Calculated properties

crystal; space group; system; method; remark; surface energy [J/m²]
Nb4RhPt3; P4/mmm; (110) surface, 3.9 Å film; r²SCAN+SOC; doubtful: it includes the strain energy of another functional's geometry; 2.45